First-principles data

GGA-PBE gives InGa₂AlO₆ in Cm, monoclinic (-1% uniaxial strain along [001]) a volume per atom of 11.4 Å³/atom.
GFN1-xTB (tight binding) gives Ti4VCN4 in Immm (-0.5% biaxial strain in the (001) plane) a volume per atom of 8.7 Å³/atom.